DFT results

- Sn adsorbed on free-standing single-layer h-BN: dielectric-dependent range-separated hybrid r2SCAN (remark: the conduction band edge is a weakly bound state; such values missed their lab check) (+2/+1) level's depth below the conduction band minimum 7.88 eV, (+1/0) level's depth below the conduction band minimum 5.29 eV, (0/-1) level's depth below the conduction band minimum 1.62 eV